Simulation summary

compound; symmetry; system; method; result
orthorhombic TaCoAl; Cmmm; 3 GPa; PBEsol; "unit-cell parameter a 3.779 Å; lattice constant b 11.84 Å; unit-cell parameter c 3.679 Å; mass per unit volume 10.77 g/cm3; avg. NN distance rNN 2.637 Å; shortest bond length from Al to its first coordination sphere 2.637 Å"
cubic Zr₄CN₃; Pm3̄m; biaxial ε∥ = -1.5%, (001) plane; rSCAN; DOS near EF (about ±0.2 eV) 0.271 states/eV per atom
trigonal Zn₃S₂Te; P3m1; biaxial ε∥ = +2%, (0001) plane; LDA; cell volume per atom 21.9 A^3/atom
B₂PN; -; isolated sheet, biaxial in-plane strain ε = +3%; WC; ionization potential (IP) 5.26 eV
hexagonal LiMgPt₄; P6̄; -; PBEsol; "unit-cell parameter a 4.733 Å; unit-cell parameter c 4.519 Å; mass per unit volume 15.37 g/cm3; avg. NN distance rNN 2.718 Å"
orthorhombic Na₂YTe₂F; Cmmm; -; SevenNet-0 (machine-learned potential); "arithmetic mean of the Voigt and Reuss shear moduli 15.90 GPa; VRH Young's modulus 40.63 GPa; isotropic Poisson ratio (VRH) 0.278; aggregate compressional wave velocity VP 3.659 km s⁻¹; shear sound speed (polycrystalline) 2.029 km s⁻¹; θD^el 218.2 K"
Cu6Al5; C2/c; +1% biaxial strain in the (001) plane; r2SCAN; DOS near EF (about ±0.4 eV) 0.320 states/eV per atom
Ga4PAs3; Pm; at 0.5 GPa; PBEsol+D3; cell volume per atom 21.9 A^3/atom